Calculations on monoclinic CaSb3S3Br5 in Pm with r²SCAN+rVV10 yield a theoretical density of 4.53 g/cm3, an energy relative to competing phases of 60 meV atom⁻¹ and an atomisation energy per atom of 3.15 eV atom⁻¹.
With r2SCAN, we obtain for tetragonal YAlSb in P4/nmm a theoretical density of 5.24 g/cm3, an energy relative to competing phases of 301 meV atom⁻¹, an atomisation energy per atom of 4.05 eV atom⁻¹ and a Fermi-level density of states of 0.37 per eV per atom.
With r2SCAN, we obtain for monoclinic Li4Sr4Ga3AlN8 in Pm a theoretical density of 4.69 g/cm3, an energy relative to competing phases of -5 meV atom⁻¹ and an atomisation energy per atom of 4.04 eV atom⁻¹.
With r²SCAN+rVV10, we obtain for monoclinic Cs2HfI4Cl2 in C2/m a theoretical density of 4.79 g/cm3, an energy relative to competing phases of 11 meV atom⁻¹ and an atomisation energy per atom of 3.62 eV atom⁻¹.
With r²SCAN+rVV10, we obtain for Ca3MgTe4 in R-3m a theoretical density of 4.47 g/cm3, an energy relative to competing phases of 21 meV atom⁻¹ and an atomisation energy per atom of 3.99 eV atom⁻¹.
With r²SCAN+rVV10, we obtain for Cu5Sn4Sb2 in P-3m1 a theoretical density of 8.04 g/cm3, an atomisation energy per atom of 3.62 eV atom⁻¹ and a Fermi-level density of states of 0.38 per eV per atom.
With r²SCAN+rVV10, we obtain for AgZn2AlTe4 in P-42m a theoretical density of 5.52 g/cm3 and an atomisation energy per atom of 2.98 eV atom⁻¹.
With r2SCAN, we obtain for Ti5Fe4In2 in Cmmm a theoretical density of 6.68 g/cm3, an energy relative to competing phases of 55 meV atom⁻¹, an atomisation energy per atom of 4.44 eV atom⁻¹ and a Fermi-level density of states of 0.66 per eV per atom.
With r2SCAN, we obtain for CuHf2BTe2 in P3m1 a theoretical density of 9.29 g/cm3, an energy relative to competing phases of 235 meV atom⁻¹, an atomisation energy per atom of 5.14 eV atom⁻¹ and a Fermi-level density of states of 0.28 per eV per atom.
Calculations on orthorhombic VSeS in Imma with PBEsol yield a theoretical density of 5.16 g/cm3, an energy relative to competing phases of 114 meV atom⁻¹ and a Fermi-level density of states of 0.74 per eV per atom.
With r2SCAN, we obtain for Ba2NdBiO6 in P21/c a theoretical density of 7.19 g/cm3 and an energy relative to competing phases of -70 meV atom⁻¹.
With r2SCAN, we obtain for Sr10As2Se7 in P21/c a theoretical density of 4.32 g/cm3, an energy relative to competing phases of 22 meV atom⁻¹ and an atomisation energy per atom of 4.27 eV atom⁻¹.
With r2SCAN, we obtain for monoclinic MnFe3Ga in P2_1/m a theoretical density of 7.69 g/cm3, an energy relative to competing phases of 82 meV atom⁻¹, an atomisation energy per atom of 4.05 eV atom⁻¹ and a Fermi-level density of states of 0.53 per eV per atom.
Calculations on monoclinic Rb6V2O7(O2) in P2_1 with r2SCAN yield a theoretical density of 3.89 g/cm3, an energy relative to competing phases of 31 meV atom⁻¹ and an atomisation energy per atom of 4.50 eV atom⁻¹.
With r2SCAN, we obtain for orthorhombic In2GaN3 in Cmc2_1 a theoretical density of 6.74 g/cm3, an energy relative to competing phases of 13 meV atom⁻¹ and an atomisation energy per atom of 3.94 eV atom⁻¹.
Calculations on monoclinic TaNbMo2B4 in Pm with PBEsol yield a theoretical density of 9.93 g/cm3, an energy relative to competing phases of 4 meV atom⁻¹ and a Fermi-level density of states of 0.38 per eV per atom.
Calculations on tetragonal V5W15Mo2SnBi in I4mm with r2SCAN yield a theoretical density of 15.03 g/cm3, an atomisation energy per atom of 6.66 eV atom⁻¹ and a Fermi-level density of states of 0.489 per eV per atom.
Calculations on rhombohedral TiTa2C2 in R-3m with r2SCAN yield a theoretical density of 11.65 g/cm3, an energy relative to competing phases of -24 meV atom⁻¹, an atomisation energy per atom of 8.02 eV atom⁻¹ and a Fermi-level density of states of 0.19 per eV per atom.
Calculations on tetragonal Zr2Hg3 in I4/mmm with PBEsol yield a theoretical density of 12.67 g/cm3, an energy relative to competing phases of 5 meV atom⁻¹ and a Fermi-level density of states of 0.79 per eV per atom.
Calculations on monoclinic RbKCuVSe4 in P2/c with r²SCAN+rVV10 yield a theoretical density of 4.28 g/cm3, an energy relative to competing phases of 40 meV atom⁻¹ and an atomisation energy per atom of 3.72 eV atom⁻¹.
With r²SCAN+D4, we obtain for triclinic Ti4Sb7Se17 in P1 a theoretical density of 5.05 g/cm3, an energy relative to competing phases of 61 meV atom⁻¹ and a Fermi-level density of states of 0.25 per eV per atom.
With r²SCAN+D3, we obtain for CoSbSe in Pmn21 a theoretical density of 7.88 g/cm3, an energy relative to competing phases of -62 meV atom⁻¹ and a Fermi-level density of states of 0.10 per eV per atom. In experiments on CoSbSe (marcasite type, Pnnm), the density is 7.68 g/cm³ (298 K, X-ray density).
With r2SCAN, we obtain for Be49C17N10 in R3m a theoretical density of 2.53 g/cm3, an energy relative to competing phases of 54 meV atom⁻¹, an atomisation energy per atom of 5.32 eV atom⁻¹ and a Fermi-level density of states of 0.01 per eV per atom.
Calculations on La9GaSe11 in C2 with r²SCAN+rVV10 yield a theoretical density of 6.48 g/cm3, an energy relative to competing phases of 26 meV atom⁻¹ and an atomisation energy per atom of 5.57 eV atom⁻¹.
With PBEsol, we obtain for trigonal Hf5PbSnB8 in P3m1 a theoretical density of 11.57 g/cm3, an energy relative to competing phases of 53 meV atom⁻¹ and a Fermi-level density of states of 0.17 per eV per atom.
With r2SCAN, we obtain for tetragonal CoPtH in P4/mmm a theoretical density of 14.38 g/cm3, an energy relative to competing phases of 129 meV atom⁻¹, an atomisation energy per atom of 4.21 eV atom⁻¹ and a Fermi-level density of states of 0.15 per eV per atom.
With HSE06, we obtain for triclinic La7Cu16SnO32 in P1 a theoretical density of 6.59 g/cm3 and an energy relative to competing phases of 45 meV atom⁻¹.
With r²SCAN+rVV10, we obtain for monoclinic Li2BiTaO6 in Pc a theoretical density of 7.61 g/cm3, an energy relative to competing phases of 23 meV atom⁻¹ and an atomisation energy per atom of 5.27 eV atom⁻¹.
Calculations on InTi6O4N4 in P21/m with r2SCAN yield a theoretical density of 4.68 g/cm3, an energy relative to competing phases of 88 meV atom⁻¹, an atomisation energy per atom of 6.35 eV atom⁻¹ and a Fermi-level density of states of 0.39 per eV per atom.
Calculations on tetragonal TiTa2W5In in P4/nmm with r2SCAN yield a theoretical density of 15.44 g/cm3, an energy relative to competing phases of 54 meV atom⁻¹, an atomisation energy per atom of 7.07 eV atom⁻¹ and a Fermi-level density of states of 0.46 per eV per atom.
With r2SCAN, we obtain for cubic Sc3MgN in Pm-3m a theoretical density of 3.13 g/cm3, an energy relative to competing phases of -4 meV atom⁻¹, an atomisation energy per atom of 4.62 eV atom⁻¹ and a Fermi-level density of states of 0.77 per eV per atom.
With r²SCAN+rVV10, we obtain for monoclinic GeSi4C5 in P2_1 a theoretical density of 3.84 g/cm3, an energy relative to competing phases of 72 meV atom⁻¹ and an atomisation energy per atom of 6.37 eV atom⁻¹.